Computed values

Formula & System & Method & Remark & Result \\
\hline
a-In-Zn-O (cation ratio In:Zn = 2:1) & O atom (neighbours Zn at 1.92 Å (which has 4 O), In at 2.04 Å (5 O), In at 2.09 Å (5 O); 3.88 Å from the defect) at an O vacancy holding one H (charge +1; as H on metal; the missing O was bonded to 3 In and 1 Zn; nearest metals Zn at 2.2 Å, In at 2.2 Å, In at 2.3 Å, In at 2.3 Å and Zn at 3.4 Å) & HSE06 on r2SCAN geometries & such values missed their lab check; a learned potential made the glass & electric quadrupole coupling constant C_Q of the O-17 nucleus 5.77 MHz; electric field gradient asymmetry parameter 0.57 \\
Cu native-oxide surrogate, Cu$_{2}$O(100) with 5.6 bridging OH per square nanometer & reaction O-[C6H11]* + Hf(NMe2)4 → O-Hf(NMe2)3* + [C6H11]NMe2 (Hf(NMe2)4 = tetrakis(dimethylamido)hafnium) at a full inhibitor layer of 3-hexyne (bound by hexyne + H* → C6H11*; 2.8 per nm²), less one molecule per cell,, 1.43 nm² of surface per supercell & rev-vdW-DF2//r2SCAN+rVV10 & not checked against measurements & reaction energy from the separated reactants to the adsorbed products 0.85 eV \\
H-phase Ti$_{2}$AlC & crystal structure from r2SCAN & PBEsol + Boltzmann transport with a constant mean free path & not checked against measurements & Δρ$_{⊥}$/ρ$_{0}$ (orbital, averaged over three axes, Bλ = 100 T·nm) 1.1 %; Δρ$_{⊥}$/ρ$_{0}$ (orbital, averaged over three axes, Bλ = 1000 T·nm) 34 %; longitudinal orbital MR (three-axis average, field × mean free path = 100 T nm) 0.38 %; longitudinal orbital MR (three-axis average, field × mean free path = 1000 T nm) 5.6 % \\
dissociation of adsorbed IrH(PF$_{3}$)$_{3}$ into adsorbed Ir(PF$_{3}$)$_{3}$ and H on Ir(111) & - & optB88-vdW//rev-vdW-DF2 & the same calculation in rev-vdW-DF2 missed its lab check & transition-state energy relative to the adsorbed reactant 0.04 eV \\
H_i (intralayer) in free-standing monolayer 2H-MoSe$_{2}$ & - & r2SCAN+rVV10 & not checked against measurements & neutral defect formation energy referenced to H$_{2}$ gas 1.27 eV \\
compacted amorphous SiO$_{2}$ & one CO2 molecule, diffusion bottleneck of a single cell, in an Si8O8 ring, centered 2.11 Å from the closest atom of the guest-free glass, closest contact d(C–O) = 2.43 Å & r2SCAN on r2SCAN+rVV10 geometries & not checked against measurements; the glass is a bond-switching model; a lower path may be missing & energy barrier for permeation from the gas phase to the highest saddle point on the most favourable path through the glass 2.68 eV; migration energy E$_{m}$ (deepest site to the peak of the lowest-barrier path across the glass) 2.51 eV \\
β-Si$_{3}$N$_{4}$ & point defect O$_{\mathrm{i}}$, most stable configuration of each charge state & DFT-HSE06 & a doubtful state; it may have changed its form; not checked against measurements & E$_{form}$(ε$_{biax}$ = +2%) − E$_{form}$(ε$_{biax}$ = 0), (001) plane, q = -2, E$_{F}$ = E$_{V}$ -586 meV \\
bare MgO(100) & Si atom (bonded to 4 F, and to O of the surface) of intact adsorbed SiF4, coverage 0.71 per nm² & r2SCAN ΔSCF on r2SCAN+rVV10 geometries & not checked against measurements & Si 2p3/2 XPS peak shift in binding energy, referenced to Si with 4 bonded F neighbours in SiF$_{4}$ vapour -3.00 eV; Si 2p3/2 initial-state shift vs. Si bound to 4 F in SiF$_{4}$(g) -1.18 eV; screening contribution to the Si 2p3/2 binding energy shift with respect to Si bound to 4 F atoms in gaseous SiF$_{4}$ -1.82 eV \\
Ti vacancy in a stack of monoclinic HfO2(010) between TiN(001) electrodes & 4.2 Å into the electrode, measured from interface 1, bonded to 6×N, 9.4×10¹³/cm² & DFT-r2SCAN & one site in one model; only its sign was checked against measurements & ΔSBH for electrons (positive = increase in effective work function) -0.01 eV \\
P21/c monoclinic Hf$_{0.5}$Zr$_{0.5}$O$_{2}$ with 6.25% La and 6.25% Ga cation-site substitution and 3.12% compensating O-site vacancies & unstressed, disorder represented by a single Hf$_{14}$Zr$_{14}$La$_{2}$Ga$_{2}$O$_{62}$ quasirandom cell & DFT-PBEsol & not checked against measurements & shortest axis of the pseudocubic unit cell 5.134 Å; intermediate edge length of the pseudocubic cell 5.191 Å; pseudocubic long-axis length 5.296 Å \\
(-111)-oriented monoclinic HfO$_{2}$ after surface hydroxylation (2.3 × 10¹⁴ terminal and 2.3 × 10¹⁴ bridging OH groups/cm²) & F atom (bonded to S; one of 5 alike) of intact adsorbed SF6, surface concentration Γ = 0.76 nm⁻² & r2SCAN+rVV10 & - & d(F–S) 1.57 Å; z coordinate relative to the highest non-hydrogen atom of the slab without adsorbate 2.8 Å \\
amorphous Ta$_{2}$N with one added Zr atom & geometry-optimized from the largest cavities, site average & DFT-r2SCAN & a learned potential made the glass & QTAIM charge of Zr at the equilibrium position 1.48 e; Bader atomic volume of Zr in the relaxed resting position 13.1 Å3; Zr magnetic moment at the energy minimum 0.0 μ_B; nearest-neighbor distance of Zr in the relaxed structure 2.22 Å \\